{"compound": "gaseous n-C3F7OCF=CF2", "system": "name: perfluoro(propyl vinyl ether)", "method": "G0W0@ωB97X-D3(BJ)//ωB97X-D3(BJ)", "remark": "not checked against measurements", "binding energy of occupied level 19 (counted from the highest, with levels of like energy grouped) [eV]": 24.8, "binding energy of occupied level 20 (counted from the highest, with levels of like energy grouped) [eV]": 26.3, "binding energy of occupied level 21 (counted from the highest, with levels of like energy grouped) [eV]": 27.3, "binding energy of occupied level 22 (counted from the highest, with levels of like energy grouped) [eV]": 35.0, "binding energy of occupied level 23 (counted from the highest, with levels of like energy grouped) [eV]": 39.3, "binding energy of occupied level 25 (counted from the highest, with levels of like energy grouped) [eV]": 40.9}